## aqueous cleavage of the Si-O bond of Si(OH)3-OH by water (helped by NH4⁺), 3 extra explicit H2O, [etchant] = 1 M, associative pathway
LC-ωPBE-D3(BJ)/SMD//B3LYP-D4 results
remark: this method missed its lab check
Gibbs free energy barrier at 25 °C (largest rise from the reactants or any preceding minimum): 89.4 kJ mol⁻¹
log10 of the per-bond transition state theory rate in s⁻¹ at 25 °C in 1 M etchant: -2.9

## aqueous SiF3-OSiH3 + H3PO4 reaction (Si–O cleavage, SiO2 cluster model), 4 extra explicit H2O, [etchant] = 1 M, associative pathway
r2SCAN-D4/SMD//B3LYP-D4 results
remark: this method missed its lab check
Gibbs free energy barrier at 25 °C (largest rise from the reactants or any preceding minimum): 42.1 kJ mol⁻¹
log10 of the per-bond transition state theory rate in s⁻¹ at 25 °C in 1 M etchant: 5.4

## Si–Si bond-breaking reaction of NH4⁺/F⁻ with SiH(OH)2-SiH3, a cluster model for silicon, in water, reactants plus 3 explicit H2O, preformed etchant complex conc. 1 M, associative mechanism
LC-ωPBE-D3(BJ)/SMD//B3LYP-D4 results
remark: this method missed its lab check
Gibbs free energy barrier at 25 °C (largest rise from the reactants or any preceding minimum): 69.2 kJ mol⁻¹
log10 of the reaction rate per bond in 1/s from the Eyring equation at 25 °C with the preassociated etchant complex at 1 M: 0.7

## Si-N bond-breaking reaction in wet etching of silicon nitride by aqueous F⁻ (cluster model Si(NH2)3-NH2), without additional explicit water molecules, etchant 1 mol L⁻¹, associative route
LC-ωPBE-D3(BJ)/SMD//B3LYP-D4 results
remark: this method missed its lab check; with so few waters the barrier may be far off; ωB97M-V's Si-N barriers are far below those from measured etch rates
Gibbs free energy barrier at 25 °C (largest rise from the reactants or any preceding minimum): 126.3 kJ mol⁻¹
log10 of the per-bond transition state theory rate in s⁻¹ at 25 °C in 1 M etchant: -9.3

## Si–O scission by H2PO4⁻(aq) at the Si(OH)2-O linkage of the ring cluster Si(OH)2O(SiH2O) representing strained SiO2, 3 extra explicit H2O, [etchant] = 1 M, associative pathway
ωB97M-V/SMD//B3LYP-D4 results
remark: this method missed its lab check
Gibbs free energy barrier at 25 °C (largest rise from the reactants or any preceding minimum): 10.3 kJ mol⁻¹
log10 of the per-bond transition state theory rate in s⁻¹ at 25 °C in 1 M etchant: 11.0

## aqueous hydrolysis of the Si-N bond of SiF3-N(SiH3)2 (Si3N4 cluster model) assisted by F⁻, with 3 extra explicit water molecules and 1 M etchant, via an associative route other than the lowest route identified
PBE0-D3(BJ)/SMD//B3LYP-D4 results
remark: this method missed its lab check; ωB97M-V's Si-N barriers are far below those from measured etch rates
Gibbs free energy barrier at 25 °C (largest rise from the reactants or any preceding minimum): 41.5 kJ mol⁻¹

## water-induced splitting of the Si–N linkage of Si(OH)3-NHSiH3 (a molecular model of silicon nitride) in aqueous media, neat H₂O, associative path, 4 added explicit H₂O
PBE0-D3(BJ)/SMD//B3LYP-D4 results
remark: this method missed its lab check; ωB97M-V's Si-N barriers are far below those from measured etch rates
Gibbs free energy barrier at 25 °C (largest rise from the reactants or any preceding minimum): 79.9 kJ mol⁻¹
log10 of the Eyring rate constant per bond (s⁻¹) in pure water at 25 °C: -1.2

## aqueous cleavage of the Sn-O bond of Sn(OH)3-OGa(OH)2(H2O) (a cluster model of an oxide of In, Ga, Zn or Sn, such as IGZO or ITO) by oxalic acid, 3 additional explicit water molecules, 1 M etchant, pathway in which the metal first binds the incoming group
LC-ωPBE-D3(BJ)/SMD//B3LYP-D4 results
remark: this method missed its lab check; rough, as its top isn't a saddle; the metal has fewer neighbors than in many solids, so may react far more easily than its film; the metal may hold too few waters; ωB97M-V's barriers on metals are below measured ones; forms with a further bridge, which can be much lower, were left out
Gibbs free energy barrier at 25 °C (largest rise from the reactants or any preceding minimum): 55.3 kJ mol⁻¹
log10 of the per-bond transition state theory rate in s⁻¹ at 25 °C in 1 M etchant: 3.1

## the aqueous cleavage of the Si-N bond of SiF3-N(SiH3)2 (a cluster model of silicon nitride) by water (helped by acetic acid), 3 further explicit waters, etchant at 1 mol/L, associative path
r2SCAN-D4/SMD//B3LYP-D4 results
remark: this method missed its lab check; ωB97M-V's Si-N barriers are far below those from measured etch rates
Gibbs free energy barrier at 25 °C (largest rise from the reactants or any preceding minimum): 35.8 kJ mol⁻¹
log10 of the per-bond transition state theory rate in s⁻¹ at 25 °C in 1 M etchant: 6.5

## cleavage of the Si–O bond in Si(CH3)(OH)2-OSiH3, a molecular model of low-k organosilicate glass, by aqueous HF, 2 extra explicit H2O, [etchant] = 1 M, associative pathway
ωB97M-V/SMD//B3LYP-D4 results
remark: this method missed its lab check
Gibbs free energy barrier at 25 °C (largest rise from the reactants or any preceding minimum): 69.6 kJ mol⁻¹
log10 of the per-bond transition state theory rate in s⁻¹ at 25 °C in 1 M etchant: 0.6
log k2 (Eyring, per bond, k2 in M⁻¹ s⁻¹, 25 °C, infinite dilution): 0.6

## B-O bond breaking by aqueous H3PO4 etchant in a B(OH)2-OSi(OH)3 cluster model of BSG (borosilicate glass), without additional explicit water molecules, etchant 1 mol L⁻¹, associative route other than the lowest path found
r2SCAN-D4/SMD//B3LYP-D4 results
remark: this method missed its lab check
Gibbs free energy barrier at 25 °C (largest rise from the reactants or any preceding minimum): 50.0 kJ mol⁻¹

## aqueous Sc(OH)F(H2O)-OSc(OH)2(H2O) + HCl reaction (Sc–O cleavage, Sc2O3 cluster model), 3 more waters included explicitly, 1 mol dm⁻³ etchant with its components already associated, metal first takes up the new ligand
ωB97M-V/SMD//B3LYP-D4 results
remark: this method missed its lab check; the metal has fewer neighbors than in many solids, so may react far more easily than its film; the metal may hold too few waters; ωB97M-V's barriers on metals are below measured ones; forms with a further bridge, which can be much lower, were left out
Gibbs free energy barrier at 25 °C (largest rise from the reactants or any preceding minimum): 56.0 kJ mol⁻¹
log10 of the reaction rate per bond in 1/s from the Eyring equation at 25 °C with the preassociated etchant complex at 1 M: 3.0

## aqueous cleavage of the Si-H bond of Si-H on the dimer of a nine-atom cage cut from Si(100) and capped with H (a cluster model of silicon) by water (helped by NH3), 3 extra explicit H2O, [etchant] = 1 M, associative pathway
ωB97M-V/C-PCM//B3LYP-D4 results
remark: this method missed its lab check
Gibbs free energy barrier at 25 °C (largest rise from the reactants or any preceding minimum): 109.5 kJ mol⁻¹
log10 of the per-bond transition state theory rate in s⁻¹ at 25 °C in 1 M etchant: -6.4

## the aqueous cleavage of the Si-Ge bond of SiH2(OH)-GeH3 (a cluster model of SiGe) by HF with H3O⁺, 3 further explicit waters, etchant at 1 mol/L, its parts already together, an alternative to the lowest path found, associative path
r2SCAN-D4/SMD//B3LYP-D4 results
remark: this method missed its lab check; ωB97M-V's barriers for Ge and SiGe are far above those from measured etch rates
Gibbs free energy barrier at 25 °C (largest rise from the reactants or any preceding minimum): 99.0 kJ mol⁻¹

## the aqueous cleavage of the Si-H bond of SiH2(GeH3)-H (a cluster model of SiGe) by NH2O⁻, 3 further explicit waters, etchant at 1 mol/L, associative path
ωB97M-V/SMD//B3LYP-D4 results
remark: this method missed its lab check
Gibbs free energy barrier at 25 °C (largest rise from the reactants or any preceding minimum): 71.0 kJ mol⁻¹
log10 of the per-bond transition state theory rate in s⁻¹ at 25 °C in 1 M etchant: 0.4
log k2 (Eyring, per bond, k2 in M⁻¹ s⁻¹, 25 °C, infinite dilution): 0.4

## aqueous H2O2 with F⁻ oxidizing the Ge-Ge bond of the germanium model cluster Ge(GeH3)2(OH)-GeH3, stepwise oxidation by 1 molar preassociated etchant with 3 added explicit waters
PBE0-D3(BJ)/SMD//B3LYP-D4 results
remark: this method missed its lab check; ωB97M-V's barriers for Ge and SiGe are far above those from measured etch rates
Gibbs free energy barrier at 25 °C (largest rise from the reactants or any preceding minimum): 113.3 kJ mol⁻¹
log10 of the reaction rate per bond in 1/s from the Eyring equation at 25 °C with the preassociated etchant complex at 1 M: -7.0

## H3O⁺-accompanied HF cleavage of the Si-N bond of SiF2-NH in the SiF2NH(SiH2NH) ring (aq, silicon nitride cluster), reactants plus 3 explicit H2O, preformed etchant complex conc. 1 M, associative mechanism
ωB97M-V/SMD//B3LYP-D4 results
remark: this method missed its lab check; rough, as its top isn't a saddle; ωB97M-V's Si-N barriers are far below those from measured etch rates
Gibbs free energy barrier at 25 °C (largest rise from the reactants or any preceding minimum): 27.2 kJ mol⁻¹
log10 of the reaction rate per bond in 1/s from the Eyring equation at 25 °C with the preassociated etchant complex at 1 M: 8.0

## the aqueous cleavage of the Sn-O bond of Sn(OH)3-OGa(OH)2(H2O) (a cluster model of an oxide of In, Ga, Zn or Sn, such as IGZO or ITO) by HF, 3 further explicit waters, etchant at 1 mol/L, a path on which the metal first binds the new group
LC-ωPBE-D3(BJ)/SMD//B3LYP-D4 results
remark: this method missed its lab check; the metal has fewer neighbors than in many solids, so may react far more easily than its film; the metal may hold too few waters; ωB97M-V's barriers on metals are below measured ones; forms with a further bridge, which can be much lower, were left out
Gibbs free energy barrier at 25 °C (largest rise from the reactants or any preceding minimum): 50.1 kJ mol⁻¹
log10 of the per-bond transition state theory rate in s⁻¹ at 25 °C in 1 M etchant: 4.0

## F⁻-induced Si-O bond rupture with NH4⁺ present in the Si(OSiH3)(OH)2-OH cluster model of SiO2 in aqueous media, reactants plus 3 explicit H2O, preformed etchant complex conc. 1 M, associative mechanism
PBE0-D3(BJ)/SMD//B3LYP-D4 results
remark: this method missed its lab check
Gibbs free energy barrier at 25 °C (largest rise from the reactants or any preceding minimum): 56.8 kJ mol⁻¹
log10 of the reaction rate per bond in 1/s from the Eyring equation at 25 °C with the preassociated etchant complex at 1 M: 2.9

## the aqueous cleavage of the Si-H bond of Si(OSiH3)2(SiH3)-H (a cluster model of silicon's native oxide) by water (helped by H3PO4), 3 further explicit waters, etchant at 1 mol/L, an alternative to the lowest path found, associative path
LC-ωPBE-D3(BJ)/SMD//B3LYP-D4 results
remark: this method missed its lab check
Gibbs free energy barrier at 25 °C (largest rise from the reactants or any preceding minimum): 103.6 kJ mol⁻¹

## Zr–O scission reaction between HF and a water-solvated zirconium silicate cluster (Zr(OSiH3)2(OH)-OSiH3), 3 additional explicit water molecules, 1 M etchant, pathway in which the metal first binds the incoming group
r2SCAN-D4/SMD//B3LYP-D4 results
remark: this method missed its lab check; the metal has fewer neighbors than in many solids, so may react far more easily than its film; the metal may hold too few waters; ωB97M-V's barriers on metals are below measured ones; forms with a further bridge, which can be much lower, were left out
Gibbs free energy barrier at 25 °C (largest rise from the reactants or any preceding minimum): 51.8 kJ mol⁻¹
log10 of the per-bond transition state theory rate in s⁻¹ at 25 °C in 1 M etchant: 3.7

## Si-N bond-breaking reaction in wet etching of silicon nitride (modeled as a Si(NH2)F2-N(SiH3)2 cluster) by aqueous OH⁻ with N(CH3)4⁺, 3 more waters included explicitly, 1 mol dm⁻³ etchant with its components already associated, proceeds associatively, not by the lowest path found
LC-ωPBE-D3(BJ)/SMD//B3LYP-D4 results
remark: this method missed its lab check; ωB97M-V's Si-N barriers are far below those from measured etch rates
Gibbs free energy barrier at 25 °C (largest rise from the reactants or any preceding minimum): 65.2 kJ mol⁻¹

## the aqueous cleavage of the Si-N bond of Si(OH)3-NHSi(NH2)3 (a cluster model of silicon nitride) by H3PO4, 3 further explicit waters, etchant at 1 mol/L, an alternative to the lowest path found, associative path
PBE0-D3(BJ)/SMD//B3LYP-D4 results
remark: this method missed its lab check; ωB97M-V's Si-N barriers are far below those from measured etch rates
Gibbs free energy barrier at 25 °C (largest rise from the reactants or any preceding minimum): 57.7 kJ mol⁻¹

## Ge–Ge bond scission in the Ge model cluster Ge(GeH3)(OH)2–GeH3 by F⁻(aq), 2 extra explicit H2O, [etchant] = 1 M, associative pathway
ωB97M-V/SMD//B3LYP-D4 results
remark: this method missed its lab check; ωB97M-V's barriers for Ge and SiGe are far above those from measured etch rates
Gibbs free energy barrier at 25 °C (largest rise from the reactants or any preceding minimum): 106.6 kJ mol⁻¹
log10 of the per-bond transition state theory rate in s⁻¹ at 25 °C in 1 M etchant: -5.9
log k2 (Eyring, per bond, k2 in M⁻¹ s⁻¹, 25 °C, infinite dilution): -5.9